r²SCAN+rVV10 gives cubic MgSe (100)/orthorhombic K2Se3 (010) an ideal work of separation of 0.492 J/m², a shortest distance across the interface of 2.87 angstrom and an interface dipole of 1.78 eV.
r²SCAN+rVV10 predicts that TaN (10-10) (P-6m2)/monoclinic Ir4Si5 (001) has an ideal work of separation of 2.44 J/m², a shortest distance across the interface of 1.76 angstrom and a work function of TaN minus that of Ir4Si5 of 1.09 eV.
r²SCAN+rVV10 gives rhombohedral CaPtF6 (01-12)/monoclinic As2Te3 (001) an ideal work of separation of 0.190 J/m², a shortest distance across the interface of 2.71 angstrom and an interface dipole of 0.514 eV.
r²SCAN+rVV10 gives tetragonal ZnF2 (100)/orthorhombic Ta3N5 (001) an ideal work of separation of 1.18 J/m², a shortest distance across the interface of 1.96 angstrom and an interface dipole of 1.29 eV.